Computed values

interstitial hydrogen in amorphous indium tungsten oxide (In:W = 14:1), mean value for oxygen sites that each bond to 1 indium atoms | DFT-r2SCAN (remark: a learned potential made the glass; not checked against measurements) | energy relative to the average O site (charge +1): -0.02 eV
H_i in a-In-Si-Zn-O (In:Si:Zn = 3:1:2), average of O sites with first-shell composition In2Zn1 | DFT-r2SCAN (remark: a learned potential made the glass; not checked against measurements) | energy relative to the average O site (charge +1): -0.45 eV